When the γ-line for a rigid shift of 1/2[1-11] on the (110) plane of RhAl (rhodium aluminide) (Pm-3m, #221) (3% out-of-plane tensile strain, with work against the resulting constant stress counted in the energy) is calculated with LDA on r2SCAN geometries (remark: not checked against measurements), the γ-surface energy at the full slip vector, atoms relaxed only perpendicular to the slip plane is 987 mJ/m².